Q: What does rev-vdW-DF2 give for Hf(cyclo[CCHCHCHCH])Cp(NH)Cl adsorbed on Hf/N-terminated HfN(100)?
A: The Hf-Cl bond length within the adsorbate is 2.60 Å and the Hf-N bond length within the adsorbate is 2.01 Å.